Within HSE, a neutral N vacancy (site 3 of 5) in TaWMo3N5 (P3m1) (40-atom cell) is found to have a D(E) averaged from about 0.4 eV below to about 0.4 eV above E_F of 0.390 states/eV per atom.
Within GGA-PBEsol, Bi substituting for Sc in Sc2SbSe (R-3m) (1 in 14) is found to have a D(E) averaged from about 0.4 eV below to about 0.4 eV above E_F of 0.471 states/eV per atom.
Ag3PdSn2Zr2 (Pn-3m) was studied in HISS, where its D(E) averaged from about 0.4 eV below to about 0.4 eV above E_F equals 0.337 states/eV per atom.
Within GGA-PBEsol, a neutral missing Hf atom (site 1 of 3) in CuHf5Zn4 (P4/mmm) (cell size N_atoms = 40) is found to have a D(E) averaged from about 0.4 eV below to about 0.4 eV above E_F of 0.824 states/eV per atom.
Within r²SCAN+SOC, substitutional Si on the As site in AsAuLa (P63/mmc) (1 in every 8 substituted) is found to have a D(E) averaged from about 0.4 eV below to about 0.4 eV above E_F of 0.584 states/eV per atom.
Within BLYP, CMgTi2 (R-3m) is found to have a D(E) averaged from about 0.4 eV below to about 0.4 eV above E_F of 0.634 states/eV per atom.
Within HISS, substitutional Ga on the Sn site in HfPt2Se8Sn (P-1) (1 in every 4 substituted) is found to have a D(E) averaged from about 0.4 eV below to about 0.4 eV above E_F of 0.109 states/eV per atom.
LaNNi2Sb (Cmcm) was studied in GGA-PBEsol, where its D(E) averaged from about 0.4 eV below to about 0.4 eV above E_F equals 0.681 states/eV per atom, its G_Hill equals 53.50 GPa, its aggregate Young's modulus Y (VRH) equals 141.6 GPa, its Voigt-Reuss-Hill Poisson ratio ν_VRH equals 0.323, its polycrystalline P-wave velocity equals 4.993 km s⁻¹ and its aggregate shear-wave velocity V_S equals 2.554 km s⁻¹.
Within HSEsol, substitutional Pt on the Rh site in Ag2RhSr5 (P-1) (1 in every 4 substituted) is found to have a D(E) averaged from about 0.4 eV below to about 0.4 eV above E_F of 0.517 states/eV per atom.
Within GGA-PBEsol, substitutional Cd on the Mn site in CrMn2Si (Fm-3m) (1 in every 16 substituted) is found to have a D(E) averaged from about 0.4 eV below to about 0.4 eV above E_F of 0.857 states/eV per atom.
La5SnTe4 (I4/m) was studied in HSE, where its D(E) averaged from about 0.4 eV below to about 0.4 eV above E_F equals 0.441 states/eV per atom.
Within r²SCAN, a neutral As vacancy in Sc4SiAsS2 (P2/m) (32-atom cell) is found to have a D(E) averaged from about 0.4 eV below to about 0.4 eV above E_F of 0.325 states/eV per atom.